Simulation summary

- hexagonal La2Mg6Ag3 (P-62m): r²SCAN mean La Bader volume 26.9 Å3, mean Mg Bader volume 13.9 Å3, mean Ag Bader volume 43.7 Å3
- orthorhombic BaSr2Cu (Pnna): r²SCAN Sr–Cu nearest-neighbor distance 3.09 angstrom, Ba–Cu nearest-neighbor distance 3.18 angstrom
- orthorhombic Ti3VPd (Ima2): r²SCAN volume per atom 16.1 A^3/atom
- hexagonal HfNbCAs (P-6m2): r²SCAN real dielectric function ε1(633 nm) -0.85, absorptive part ε2 of the complex permittivity for 633 nm light 20